Computed values

compound & system & functional & remark & result \\
\hline
amorphous InGaZnO4 & O atom (bonded to 1 In and 2 Ga; 3.91 Å from the defect) at an O vacancy holding two H (charge 0; as two H on metals; the missing O was bonded to 2 Ga and 1 Zn; nearest metals Ga at 1.7 Å, Ga at 1.9 Å, Zn at 2.0 Å, Zn at 3.8 Å and In at 3.9 Å) & r2SCAN & not checked against measurements; a learned potential made the glass; with the core hole its sign may differ & O 1s binding energy shift without final-state effects, relative to the O average in the defect-free film 0.55 eV; O 1s BE shift (initial state only, same atom, defective minus pristine) -0.01 eV \\
amorphous phase of In-Ga-Zn-O with 1:1:2 cation stoichiometry & O atom (bonded to 1 In, 1 Ga and 1 Zn; 2.63 Å from the defect) at interstitial H (charge -1; as a hydroxyl; nearest metals Ga at 2.4 Å, In at 2.6 Å, Zn at 2.9 Å, Ga at 3.1 Å and Ga at 3.3 Å) & r2SCAN & not checked against measurements; a learned potential made the glass; metals trap two of the electrons, and in HSE06 such forms are almost never as stable as charge +1; includes a lasting rearrangement of the glass; without the cell's charged background, about 0.2 eV higher per unit of positive charge; with the core hole its sign may differ & O 1s binding energy shift without final-state effects, relative to the O average in the defect-free film -0.28 eV; O 1s BE shift (initial state only, same atom, defective minus pristine) 0.09 eV \\
amorphous In-Ga mixed oxide with a molar In-to-Ga ratio of 1:1 & O atom (bonded to 1 In and 2 Ga; 3.60 Å from the defect) at an O vacancy holding two H (charge +2; as one H on metal and a hydroxyl; the missing O was bonded to 1 In and 2 Ga; nearest metals Ga at 1.6 Å, In at 2.1 Å, Ga at 2.7 Å, Ga at 3.0 Å and In at 3.2 Å) & r2SCAN & not checked against measurements; a learned potential made the glass; without the cell's charged background, about 0.2 eV higher per unit of positive charge; with the core hole its sign may differ & O 1s binding energy shift without final-state effects, relative to the O average in the defect-free film 0.09 eV; O 1s BE shift (initial state only, same atom, defective minus pristine) 0.01 eV \\
amorphous phase of In-Ga-Zn-O with 1:3:2 cation stoichiometry & O atom (bonded to 3 Ga; 3.81 Å from the defect) at an O vacancy (charge +2; the missing O was bonded to 1 Ga and 2 Zn; nearest metals Zn at 2.4 Å, Zn at 2.6 Å, Ga at 2.8 Å, Ga at 3.4 Å and Ga at 3.4 Å) & r2SCAN & not checked against measurements; a learned potential made the glass; without the cell's charged background, about 0.2 eV higher per unit of positive charge; with the core hole its sign may differ & O 1s binding energy shift without final-state effects, relative to the O average in the defect-free film 0.29 eV; O 1s BE shift (initial state only, same atom, defective minus pristine) 0.06 eV \\
amorphous Ga-Zn oxide (Ga:Zn = 5:1) & O atom (bonded to 3 Ga; 3.36 Å from the defect) at interstitial H (charge +1; as a hydroxyl; nearest metals Ga at 2.3 Å, Ga at 2.4 Å, Zn at 2.4 Å, Ga at 2.7 Å and Ga at 2.8 Å) & r2SCAN & not checked against measurements; a learned potential made the glass; without the cell's charged background, about 0.2 eV higher per unit of positive charge; with the core hole its sign may differ & O 1s binding energy shift without final-state effects, relative to the O average in the defect-free film 0.07 eV; O 1s BE shift (initial state only, same atom, defective minus pristine) -0.14 eV \\
amorphous In-Ga-Zn oxide (In:Ga:Zn = 4:1:1) & O atom (bonded to 4 In; 2.94 Å from the defect) at an O vacancy holding two H (charge +2; as one H on metal and a hydroxyl; the missing O was bonded to 3 In and 1 Zn; nearest metals Zn at 1.9 Å, In at 2.1 Å, In at 2.2 Å, In at 2.4 Å and In at 3.6 Å) & r2SCAN & not checked against measurements; a learned potential made the glass; without the cell's charged background, about 0.2 eV higher per unit of positive charge; with the core hole its sign may differ & O 1s binding energy shift without final-state effects, relative to the O average in the defect-free film 0.21 eV; O 1s BE shift (initial state only, same atom, defective minus pristine) 0.15 eV \\
amorphous phase of In-Ga-Zn-O with 1:3:6 cation stoichiometry & O atom (bonded to 1 Ga and 3 Zn; 2.95 Å from the defect) at interstitial H (charge -1; as a hydroxyl; nearest metals Zn at 2.4 Å, Zn at 2.4 Å, Zn at 2.6 Å, Ga at 2.7 Å and Ga at 2.8 Å) & r2SCAN & not checked against measurements; a learned potential made the glass; metals trap two of the electrons, and in HSE06 such forms are almost never as stable as charge +1; includes a lasting rearrangement of the glass; without the cell's charged background, about 0.2 eV higher per unit of positive charge; with the core hole its sign may differ & O 1s binding energy shift without final-state effects, relative to the O average in the defect-free film 0.35 eV; O 1s BE shift (initial state only, same atom, defective minus pristine) 0.10 eV \\
amorphous phase of In-Ga-Zn-O with 1:2:1 cation stoichiometry & O atom (bonded to 1 Ga and 2 Zn; 3.43 Å from the defect) at an O vacancy (charge 0; the missing O was bonded to 1 Ga and 3 Zn; nearest metals Zn at 1.5 Å, Zn at 1.6 Å, Zn at 1.6 Å, Ga at 2.7 Å and In at 3.5 Å) & r2SCAN & not checked against measurements; a learned potential made the glass; with the core hole its sign may differ & O 1s binding energy shift without final-state effects, relative to the O average in the defect-free film -0.67 eV; O 1s BE shift (initial state only, same atom, defective minus pristine) -0.04 eV \\
amorphous In-Ga mixed oxide with a molar In-to-Ga ratio of 3:1 & O atom (bonded to 4 In; 3.55 Å from the defect) at an O vacancy (charge +2; the missing O was bonded to 3 In; nearest metals In at 2.3 Å, In at 2.5 Å, In at 2.6 Å, In at 2.6 Å and Ga at 3.5 Å) & r2SCAN & not checked against measurements; a learned potential made the glass; without the cell's charged background, about 0.2 eV higher per unit of positive charge; with the core hole its sign may differ & O 1s binding energy shift without final-state effects, relative to the O average in the defect-free film 0.17 eV; O 1s BE shift (initial state only, same atom, defective minus pristine) -0.24 eV \\
amorphous phase of In-Ga-Zn-O with 4:2:3 cation stoichiometry & O atom (bonded to 1 In, 1 Ga and 2 Zn; 3.84 Å from the defect) at interstitial H (charge +1; as a hydroxyl; nearest metals Zn at 2.5 Å, In at 2.6 Å, Ga at 2.6 Å, In at 3.3 Å and Ga at 3.4 Å) & r2SCAN & not checked against measurements; a learned potential made the glass; includes a lasting rearrangement of the glass; without the cell's charged background, about 0.2 eV higher per unit of positive charge; with the core hole its sign may differ & O 1s binding energy shift without final-state effects, relative to the O average in the defect-free film 0.28 eV; O 1s BE shift (initial state only, same atom, defective minus pristine) -0.08 eV \\
amorphous phase of In-Ga-Zn-O with 1:1:4 cation stoichiometry & O atom (bonded to 1 Ga and 3 Zn; 2.93 Å from the defect) at an O vacancy holding one H (charge +1; as H on metal; the missing O was bonded to 1 In and 3 Zn; nearest metals Zn at 1.9 Å, Zn at 1.9 Å, Zn at 1.9 Å, In at 2.4 Å and Zn at 3.4 Å) & r2SCAN & not checked against measurements; a learned potential made the glass; without the cell's charged background, about 0.2 eV higher per unit of positive charge; with the core hole its sign may differ & O 1s binding energy shift without final-state effects, relative to the O average in the defect-free film -0.10 eV; O 1s BE shift (initial state only, same atom, defective minus pristine) 0.29 eV \\
amorphous In-Ga-Zn oxide (In:Ga:Zn = 5:1:3) & O atom (bonded to 4 In; 3.65 Å from the defect) at interstitial H (charge -1; as a hydroxyl; nearest metals Zn at 2.7 Å, In at 2.8 Å, In at 2.8 Å, In at 2.8 Å and Zn at 2.9 Å) & r2SCAN & not checked against measurements; a learned potential made the glass; it may ionize in a larger cell; metals trap two of the electrons, and in HSE06 such forms are almost never as stable as charge +1; includes a lasting rearrangement of the glass; without the cell's charged background, about 0.2 eV higher per unit of positive charge; with the core hole its sign may differ & O 1s binding energy shift without final-state effects, relative to the O average in the defect-free film -0.26 eV; O 1s BE shift (initial state only, same atom, defective minus pristine) 0.03 eV \\
amorphous phase of In-Ga-Zn-O with 3:2:1 cation stoichiometry & O atom (bonded to 2 In, 1 Ga and 1 Zn; 2.67 Å from the defect) at interstitial H (charge -1; as a hydroxyl; nearest metals In at 2.6 Å, In at 2.7 Å, In at 2.9 Å, In at 2.9 Å and Ga at 3.2 Å) & r2SCAN & not checked against measurements; a learned potential made the glass; it may ionize in a larger cell; metals trap two of the electrons, and in HSE06 such forms are almost never as stable as charge +1; without the cell's charged background, about 0.2 eV higher per unit of positive charge; with the core hole its sign may differ & O 1s binding energy shift without final-state effects, relative to the O average in the defect-free film 0.09 eV; O 1s BE shift (initial state only, same atom, defective minus pristine) 0.02 eV \\
amorphous In-Zn mixed oxide with a molar In-to-Zn ratio of 1:1 & O atom (neighbours In at 2.15 Å (which has 5 O), In at 2.25 Å (6 O), In at 2.30 Å (5 O), In at 2.44 Å (6 O); 2.31 Å from the defect) at interstitial H (charge -1; as H on metal; nearest metals In at 1.7 Å, In at 1.9 Å, In at 2.7 Å, In at 2.8 Å and In at 3.4 Å) & r2SCAN & not checked against measurements; a learned potential made the glass; usually not the lowest form at this charge; without the cell's charged background, about 0.2 eV higher per unit of positive charge; with the core hole its sign may differ & O 1s binding energy shift without final-state effects, relative to the O average in the defect-free film -0.04 eV; O 1s BE shift (initial state only, same atom, defective minus pristine) -0.45 eV \\
amorphous phase of In-Ga-Zn-O with 2:2:1 cation stoichiometry & O atom (bonded to 2 In, 1 Ga and 1 Zn; 3.21 Å from the defect) at interstitial H (charge -1; as H on metal; nearest metals Zn at 1.8 Å, In at 1.8 Å, Ga at 2.5 Å, Ga at 3.1 Å and In at 3.2 Å) & r2SCAN & not checked against measurements; a learned potential made the glass; usually not the lowest form at this charge; without the cell's charged background, about 0.2 eV higher per unit of positive charge; with the core hole its sign may differ & O 1s binding energy shift without final-state effects, relative to the O average in the defect-free film 0.06 eV; O 1s BE shift (initial state only, same atom, defective minus pristine) -0.09 eV \\
amorphous Ga-Zn mixed oxide with a molar Ga-to-Zn ratio of 1:2 & O atom (bonded to 4 Zn; 3.34 Å from the defect) at an O vacancy (charge +2; the missing O was bonded to 1 Ga and 3 Zn; nearest metals Ga at 2.1 Å, Zn at 2.2 Å, Zn at 2.4 Å, Zn at 3.1 Å and Zn at 3.1 Å) & r2SCAN & not checked against measurements; a learned potential made the glass; without the cell's charged background, about 0.2 eV higher per unit of positive charge; with the core hole its sign may differ & O 1s binding energy shift without final-state effects, relative to the O average in the defect-free film 0.02 eV; O 1s BE shift (initial state only, same atom, defective minus pristine) -0.11 eV \\
amorphous phase of In-Ga-Zn-O with 2:1:1 cation stoichiometry & O atom (bonded to 2 In and 2 Zn; 2.57 Å from the defect) at an O vacancy holding one H (charge -1; as H on metal; the missing O was bonded to 1 In, 1 Ga and 2 Zn; nearest metals In at 1.8 Å, Zn at 2.0 Å, Zn at 2.3 Å, Ga at 2.7 Å and Ga at 3.5 Å) & r2SCAN & not checked against measurements; a learned potential made the glass; it may ionize in a larger cell; metals trap two of the electrons, and in HSE06 such forms are almost never as stable as charge +1; without the cell's charged background, about 0.2 eV higher per unit of positive charge; with the core hole its sign may differ & O 1s binding energy shift without final-state effects, relative to the O average in the defect-free film 0.30 eV; O 1s BE shift (initial state only, same atom, defective minus pristine) 0.43 eV \\
amorphous phase of In-Ga-Zn-O with 5:1:6 cation stoichiometry & O atom (bonded to 4 In; 3.86 Å from the defect) at interstitial H (charge -1; as a hydroxyl; nearest metals Zn at 2.4 Å, Zn at 2.5 Å, In at 2.7 Å, Zn at 2.9 Å and Zn at 3.3 Å) & r2SCAN & not checked against measurements; a learned potential made the glass; it may ionize in a larger cell; metals trap two of the electrons, and in HSE06 such forms are almost never as stable as charge +1; without the cell's charged background, about 0.2 eV higher per unit of positive charge; with the core hole its sign may differ & O 1s binding energy shift without final-state effects, relative to the O average in the defect-free film 0.23 eV; O 1s BE shift (initial state only, same atom, defective minus pristine) -0.42 eV \\
amorphous In-Zn oxide (In:Zn = 1:3) & O atom (bonded to 1 In and 3 Zn; 2.49 Å from the defect) at an O vacancy (charge +2; the missing O was bonded to 2 In and 2 Zn; nearest metals In at 1.6 Å, Zn at 2.8 Å, In at 2.8 Å, Zn at 3.2 Å and Zn at 3.2 Å) & r2SCAN & not checked against measurements; a learned potential made the glass; includes a lasting rearrangement of the glass; without the cell's charged background, about 0.2 eV higher per unit of positive charge; with the core hole its sign may differ & O 1s binding energy shift without final-state effects, relative to the O average in the defect-free film 0.39 eV; O 1s BE shift (initial state only, same atom, defective minus pristine) 0.21 eV \\
amorphous In-Zn mixed oxide with a molar In-to-Zn ratio of 5:1 & O atom (bonded to 3 In; 2.98 Å from the defect) at an O vacancy holding one H (charge -1; as H on metal; the missing O was bonded to 3 In; nearest metals In at 1.9 Å, In at 2.0 Å, In at 2.4 Å, In at 2.7 Å and Zn at 4.0 Å) & r2SCAN & not checked against measurements; a learned potential made the glass; the structure isn't a minimum in HSE06; it may ionize in a larger cell; metals trap two of the electrons, and in HSE06 such forms are almost never as stable as charge +1; without the cell's charged background, about 0.2 eV higher per unit of positive charge; with the core hole its sign may differ & O 1s binding energy shift without final-state effects, relative to the O average in the defect-free film -0.34 eV; O 1s BE shift (initial state only, same atom, defective minus pristine) 0.10 eV \\
amorphous In-Ga-Zn oxide (In:Ga:Zn = 3:1:2) & interstitial H (charge +1) & r2SCAN & not checked against measurements; a learned potential made the glass; without the cell's charged background, about 0.2 eV higher per unit of positive charge; with the core hole its sign may differ; some sites aren't minima in HSE06; some sites include a lasting rearrangement of the glass & initial-state O 1s BE shift (avg. over non-OH O within 4 Å of the defect vs. same atoms without it, avg. of 22 sites) 0.07 eV; ΔBE(O 1s) (initial state, with defect minus without for the same atoms, mean over non-OH O at r ≤ 4 Å from the defect, min over 22 sites) -0.08 eV; maximum over 22 defect sites of the mean initial-state O 1s core-level binding-energy shift of non-hydroxyl O atoms within 4 Å of the defect, relative to the same atoms without the defect 0.26 eV \\
amorphous In-Ga mixed oxide with a molar In-to-Ga ratio of 2:1 & O atom (bonded to 2 In and 1 Ga; 2.76 Å from the defect) at an O vacancy (charge 0; the missing O was bonded to 2 In and 1 Ga; nearest metals In at 1.5 Å, In at 1.8 Å, Ga at 1.9 Å, Ga at 3.5 Å and In at 3.6 Å) & r2SCAN & not checked against measurements; a learned potential made the glass; with the core hole its sign may differ & O 1s binding energy shift without final-state effects, relative to the O average in the defect-free film -0.85 eV; O 1s BE shift (initial state only, same atom, defective minus pristine) -0.22 eV \\
amorphous In-Zn mixed oxide with a molar In-to-Zn ratio of 1:2 & O atom (bonded to 4 Zn; 3.73 Å from the defect) at an O vacancy (charge 0; the missing O was bonded to 1 In and 3 Zn; nearest metals In at 1.3 Å, Zn at 1.7 Å, Zn at 2.4 Å, Zn at 2.6 Å and Zn at 3.5 Å) & r2SCAN & not checked against measurements; a learned potential made the glass; with the core hole its sign may differ & O 1s binding energy shift without final-state effects, relative to the O average in the defect-free film 0.41 eV; O 1s BE shift (initial state only, same atom, defective minus pristine) -0.02 eV \\